Computed values

| crystal | space group | case | theory | result |
|---|---|---|---|---|
| Zr4Pt4SnGeSi2 | Pm | - | HSE06 hybrid DFT | unit cell dimension a 7.562 Å; lattice constant b 4.364 Å; cell length c 7.566 Å; mass density 9.826 g/cc; mean nearest-neighbour distance 2.628 Å; mean Pt–neighbor distance (8 nearest neighbors) 2.674 Å |
| B-type Y2O3 | - | Ba on the Y site (site 2 of 3), 1 in 12 | HSE06 hybrid DFT | unit cell dimension a 14.04 Å; lattice constant b 3.575 Å; cell length c 8.722 Å; ⟨d⟩ from the doped site to its 7 NNs 2.632 Å; volume change per atom 4.245 % |
| MoAl12 | Im-3 | Ti on the Al site, 8.33% Ti | r2SCAN meta-GGA | unit cell dimension a 7.554 Å; ⟨d⟩ from the doped site to its 11 NNs 2.815 Å; volume change per atom 0.690 % |
| Zr5O8 | R-3m | - | r2SCAN meta-GGA | unit cell dimension a 6.506 Å; cell length c 14.22 Å; mass density 5.582 g/cc; mean nearest-neighbour distance 2.154 Å; mean O–neighbor distance (3 nearest neighbors) 2.166 Å |
| Ta2W3S8Se2 | P1 | - | r2SCAN+D3(BJ) | unit cell dimension a 3.257 Å; lattice constant b 6.493 Å; cell length c 14.22 Å |
| hexagonal Mg3BN3 | - | Ge on the B site, 16.7% Ge | r2SCAN meta-GGA | unit cell dimension a 3.543 Å; cell length c 16.25 Å; ⟨d⟩ from the doped site to its 2 NNs 1.764 Å; volume change per atom 2.087 % |
| ZrPtCuAl | F-43m | - | r2SCAN meta-GGA | unit cell dimension a 6.335 Å; mass density 9.847 g/cc; mean nearest-neighbour distance 2.743 Å; shortest interatomic distance d_min 2.743 Å |
| Mg4Pd2Ag3 | P-3m1 | Zn on the Mg site (next to 7 Ag, 4 Mg and 3 Pd), 1 in 16 | r2SCAN meta-GGA | unit cell dimension a 4.528 Å; cell length c 8.510 Å; ⟨d⟩ from the doped site to its 14 NNs 2.967 Å; volume change per atom -0.810 % |
| HfSnSe4 | P-3m1 | vanadium on the Sn site, 1 in 6 | r2SCAN+D3(BJ) | unit cell dimension a 3.770 Å; cell length c 24.66 Å; ⟨d⟩ from the doped site to its 6 NNs 2.530 Å; volume change per atom -1.636 % |
| Mg3MoN4 | Pmn21 | Ag on the Mg site (site 1 of 2), 1 in 12 | r2SCAN meta-GGA | unit cell dimension a 6.804 Å; lattice constant b 5.819 Å; cell length c 5.222 Å; ⟨d⟩ from the doped site to its 4 NNs 2.258 Å; volume change per atom 1.329 % |
| YNiO3 | Pnma | Cr on the Y site, 1 in 8 | r2SCAN meta-GGA | unit cell dimension a 5.469 Å; lattice constant b 7.370 Å; cell length c 5.141 Å; volume change per atom -1.298 % |
| Sr2MgAu4Si3 | P-4m2 | Ge on the Si site (4-fold site), 1 in 12 | r2SCAN meta-GGA | unit cell dimension a 4.405 Å; cell length c 10.65 Å; ⟨d⟩ from the doped site to its 4 NNs 2.739 Å; volume change per atom 0.424 % |